Calculated properties

bare (111)-oriented gold surface, ordered monolayer of the phosphonic acid C6H6F9O3P (R-PO(OH)2 → RPO3H* + ½ H2, R = 1H,1H,2H,2H-perfluorohexyl), coverage 3.43 molecules nm⁻², 1 per surface cell by rev-vdW-DF2 (remark: this kind of calculation missed its lab check; without the herringbone reconstruction) → monolayer thickness (from the uncoated surface's top atom to the molecules', not counting H) 10.5 Å
reaction MoO2(acac)2* → MoO(acac)2* + O* on Mo(110) precovered with 9.1 NH per nm², 1.75 nm² cell, acac: acetylacetonate by harmonic transition-state theory on r²SCAN+rVV10//rev-vdW-DF2 (remark: the same calculation in rev-vdW-DF2 missed its lab check on clean surfaces' barriers; the layer has a lower arrangement that the search missed; the barrier may be too high, as the path starts above the reactants' lowest state; the layer rearranges into a higher form than its reference, and a lower one may exist; any barrier to entering the layer is left out; may be too fast, as any rise to the separated fragments isn't counted) → log10 of the reaction probability per collision from the gas (300 °C, if the layer doesn't block it) 0.0
amorphous InGaZnO4 with 6.9 OH per nm², band of the Si-H stretch of SiH2 bonded to N and O (the lower in wavenumber of 2 such; one mode per cell) at the reacting site before the step O-H* + O-SiH2(NEt2)* → (O)2SiH2* + HNEt2 (earlier: SiH2(NEt2)2 binds at O-H and loses NEt2 as HNEt2), 1.2 nm² cell by r²SCAN+rVV10 (remark: one small patch, and a learned potential made the glass) → mean length of the stretching bonds 1.497 Å, Cartesian force constant between the bond's two atoms (along the bond) 14.5 eV/Å²
amorphous indium-gallium oxide (3:1 In:Ga), In atom (neighbours O at 2.05, 2.08, 2.12, 2.17 and 2.18 Å; nearest metal In at 3.25 Å; 2.64 Å from the defect) at an O vacancy (charge +2; the missing O was bonded to 4 In; nearest metals In at 2.5 Å, In at 2.6 Å, In at 2.7 Å, In at 2.8 Å and Ga at 2.9 Å) by HSE06 ΔSCF on r²SCAN geometries (remark: not checked against measurements; a learned potential made the glass; without the cell's charged background, about 0.2 eV higher per unit of positive charge) → core-level In 3d binding-energy shift (relative to its element's mean in the defect-free film) 0.20 eV
tantalum in Im-3m, #229, Ni solute substituting for Ta at the screw dislocation with Burgers vector 1/2⟨111⟩, slip vector 1/2⟨111⟩, line sense along ⟨111⟩, one defect per 8.5 Å of dislocation length by r²SCAN on PBEsol geometries (remark: this method missed its lab check) → binding energy to the dislocation (positive if they attract) 0.16 eV
α-gallium nitride, F-Mn pair (F_N–Mn_Ga), charge +1, spin 5/2, about Cs symmetry, nucleus: Ga with 4 N at 1.90 to 1.97 Å, 3.2 Å from the atom with the most spin, mean of 2 alike by PBEsol on HSE06 geometries (remark: the isotropic part lacks core polarization) → isotropic ⁶⁹Ga hyperfine coupling a 15.1 MHz, axial ⁶⁹Ga hyperfine coupling b (A∥ = a + 2b) 0.82 MHz
iridium monosilicide in Pnma, #62, suspended (101)-oriented film, 0.83 nm in thickness,, 12 atomic planes, Ir termination top and bottom, bulk-truncated d_12(Ir–Si) = 0.21 Å, 300 K, I ∥ [010] by RPBE on rescaled r²SCAN geometries (remark: not checked against measurements; functionals differ widely on its moments) → ballistic conductance per width 7.53 G₀/nm, ballistic conductance per cross-sectional area 0.695 ×10¹⁵ S/m², ratio to the bulk's ballistic conductance per area 1.03, ratio to the bulk's conductivity (at the same constant relaxation time) 0.763
unpassivated (110) face of rutile-structured SnO2, ordered monolayer of the phosphonic acid C6H7O3P (R-PO(OH)2 → RPO3H* + H*, R = phenyl, H* on a surface anion), coverage 4.66 molecules nm⁻², 2 per surface cell by optB88-vdW on rev-vdW-DF2 geometries (remark: not checked against measurements; sensitive to the slab's thickness; not every molecule is bonded to the surface; protons moved, so the layer isn't quite the equation's product) → reaction energy per molecule (from the uncoated surface and the gas, negative if favourable) -3.01 eV
reaction Pt(MeCp)(CH3)3(g) + 4 chd(g) → Pt(s) + MeCpH(g) + 4 C6H6(g) + 2 H2(g) + 3 CH4(g), MeCpH: 1-methylcyclopentadiene, chd: 1,3-cyclohexadiene by CCSD(T) with measured sublimation enthalpies → reaction enthalpy at 298 K -4.16 eV
single oxygen vacancy near the interface between (100)-oriented orthorhombic HfO2 and the amorphous SiO2 beneath it, at a depth of 0.4 Å inside the orthorhombic HfO2, measured from interface 2, with 2 Hf nearest neighbours by HSE06 (remark: one site in one model; a metastable level; this method missed its lab check; includes rebonding) → vertical level above valence band of orthorhombic HfO2 (charge 0 to -1) 6.10 eV, relaxation energy after the vertical transition (charge 0 to -1) 0.68 eV, vertical level above valence band of orthorhombic HfO2 (charge -1 to 0) 4.42 eV, relaxation energy after the vertical transition (charge -1 to 0) 1.00 eV, mass-weighted displacement ΔQ between the charge states (0/-1) 6.2 amu^½ Å
a parallel bilayer of MoS2 sliding from AbA BcB to AbA CaC stacking, under a vertical pressure of 4 GPa, sites lettered from the bottom, anions in capitals by optB86b-vdW (remark: not checked against measurements; this method probably binds layers somewhat too strongly) → sliding barrier 38.54 meV per unit cell, sliding barrier per area 4.454 meV/Å²
α-cristobalite SiO2(101) with 4.9 single silanols per nm², band of the bend of OH bonded to Si (mixed with the Si-O stretch of OH bonded to Si; motion of the slab's own bonds; the higher in wavenumber of 2 such; 2 modes per cell) at the reacting site after the step O-SiMe3* + MoO2Cl2 → O-MoO2Cl* + SiMe3Cl (earlier: SiMe3(NMe2) binds at O-H and loses NMe2 as HNMe2), 1.6 nm² cell by rev-vdW-DF2 (remark: such values missed their lab check in r2SCAN+rVV10; the product may have lower forms) → harmonic wavenumber (intensity-weighted mean) 959 cm-1
the gas-phase protolysis SiH2FN(CH3)2 + HF → SiHF2N(CH3)2 + H2 by CCSD(T)//ωB97X-D3(BJ) (remark: the same calculation in ωB97M-V missed its lab check on activation energies) → activation enthalpy at 298 K (from separated reactants, singlet path) 110.1 kJ/mol
Al(N(CH3)2)F2 adsorbed on Al-terminated NiAl(100) by rev-vdW-DF2 (remark: this method missed its lab check) → adsorption energy (negative if bound) -3.08 eV, formation energy (against Al(s), CH4(g), NH3(g), HF(g) and H2(g)) -4.07 eV
4H-silicon carbide, Be-Mg pair (Be_Si–Mg_Si), at two h-type Si lattice sites, spin moment 2 μB in the 0 charge state and 1 μB in the -1 charge state, the -1 state being metastable rather than the lowest-energy form by HSE06 (remark: the spin is unsure) → transition level above valence band (0/-1) 0.72 eV, transition level below conduction band (0/-1) 2.42 eV
titanium trialuminide in I4/mmm, #139, Ir diffusion via vacancies, begun from Ir on an Al site and an Al vacancy, lowest pair configuration with Ir relocated to an Ti site by RPBE on r²SCAN geometries (remark: not checked against measurements; activation energies built on it missed their lab check) → migration barrier (within the (001) plane) 1.37 eV, upper bound on the migration barrier (in all three dimensions) 1.87 eV, top of the highest hop in which the guest moves (above the lowest guest-vacancy pair) 1.37 eV
amorphous phase of In-Ga-Zn-O with 1:3:2 cation stoichiometry, O atom (bonded to 2 Ga and 1 Zn; to 2 Ga and 2 Zn without the defect; 2.27 Å from the defect) at an O vacancy holding two H (charge +2; as one H on metal and a hydroxyl; the missing O was bonded to 2 Ga and 2 Zn; nearest metals Zn at 1.5 Å, Ga at 1.9 Å, Zn at 2.2 Å, Ga at 2.3 Å and Ga at 3.3 Å) by HSE06 on r²SCAN geometries (remark: such values missed their lab check; a learned potential made the glass; the sign means little, as η is near 1) → quadrupole coupling C_Q of ¹⁷O 5.24 MHz
hexagonal GaN (P63mc) with Y substituting for 6.25% of the Ga atoms (2.7×10²¹ cm⁻³), periodic dopants in charge state q = 0, undoped lattice parameters from r2SCAN, w/o SOC by HSE06 on r²SCAN geometries (remark: not checked against measurements) → mean energy of the Y d level in the conduction band (above the valence band edge) 6.54 eV, bottom of the Y d level in the conduction band (above the valence band edge) 5.54 eV, top of the Y d level in the conduction band (above the valence band edge) 7.51 eV, filling of the Y d level in the conduction band 0.0 %, share on Y of the Y d level in the conduction band 38 %
Hf0.5Zr0.5O2:La,Mo (12.5 and 6.25 cat%, respectively) in the monoclinic P21/c phase, zero stress, one Hf13Zr13La4Mo2O64 special quasirandom structure (SQS) by HSE06 on r²SCAN+rVV10 geometries (remark: not checked against measurements; the monoclinic phase is strongly distorted) → energy relative to the polar Pca21 phase -46.3 meV per formula unit
a free-standing (101) film of 6 cation layers cut from tetragonal (P42/nmc) ZrO2, indexed on a 3.6 × 3.6 × 5.2 Å cell, with 2 H2O taken up on each face per 45 Å² cell by r²SCAN on r²SCAN+rVV10 geometries (remark: not checked against measurements; sensitive to the arrangement of H) → magnitude of the difference between its faces' vacuum levels 0.00 eV
gas-phase ligand exchange between Rh(hfac)(CO)2 and AlH(CH3)2 yielding RhH(CO)2 and Al(hfac)(CH3)2, hfac: hexafluoroacetylacetonate by PBE0-D3(BJ)//ωB97X-D3(BJ) (remark: not checked against measurements) → transition-state enthalpy at 298 K (relative to the separated reactants, singlet path, step 2 of 2) -120.1 kJ/mol
amorphous indium-gallium oxide (2:1 In:Ga), O atom (of a hydroxyl; neighbours In at 2.22 Å (which has 5 O), Ga at 2.22 Å (6 O), In at 2.43 Å (6 O); H at 0.971 Å; 0.97 Å from the defect) at interstitial H (charge +1; as a hydroxyl; nearest metals In at 2.6 Å, Ga at 2.6 Å, In at 2.7 Å, In at 2.8 Å and In at 3.5 Å) by HSE06 on r²SCAN geometries (remark: such values missed their lab check; a learned potential made the glass) → quadrupole coupling C_Q of ¹⁷O -6.21 MHz, field-gradient asymmetry η 0.55
β-gallium oxide in C2/m, #12, Be-Si pair (Be_Ga–Si_Ga), charge +1, spin 1/2, on the Ga site with 4 O at a mean 1.84 Å and the Ga site with 4 O at a mean 1.84 Å, about Cs symmetry, nucleus: Ga with 4 O at 1.83 to 1.87 Å, 3.37 Å from the atom with the most spin, mean of 2 alike by PBEsol on HSE06 geometries (remark: the isotropic part lacks core polarization) → isotropic ⁶⁹Ga hyperfine coupling a -10.1 MHz, axial ⁶⁹Ga hyperfine coupling b (A∥ = a + 2b) 0.30 MHz
S-doped GaAlAs2 (P-4m2, 3.12% of As sites substituted, 6.8×10²⁰ cm⁻³), chemically ordered alloy, periodic neutral impurities, r2SCAN lattice of the undoped host, spin-orbit coupling neglected by LAK on r²SCAN geometries (remark: the same calculation in HSE06 missed its lab check) → calculated change in the band gap on doping (between the host-like band edges) -0.012 eV